| compound | system | method | remark | frequency of the soft mode polarized along a [cm-1] | frequency of the b-polarised soft phonon [cm-1] | frequency of the c-polarised soft phonon [cm-1] | fraction of the a-axis ionic permittivity due to the soft mode | relative contribution of the soft mode to the lattice dielectric constant along b | fraction of the c-axis ionic permittivity due to the soft mode |
|---|---|---|---|---|---|---|---|---|---|
| defective SrZrO3 in the perovskite structure with 1 Sr vacancy and 2 Zr-site Ta per 8 f.u. | most stable configuration found, fully relaxed, P1 symmetry, pseudocubic a ≤ b ≤ c | GGA-PBEsol | the same calculation in r2SCAN+rVV10 missed its lab check; the cell is polar, so this may be a frozen ferroelectric's response | 201 | 90 | 208 | 0.26 | 0.07 | 0.13 |